Computed values

crystal; symmetry; functional; atomic volume [Å³/atom]
BaCaTaN3; Cc; r²SCANh; 18.8
rhombohedral BaSr₃In₅Ga₃Ge₁₅; R3; r2SCAN; 25.3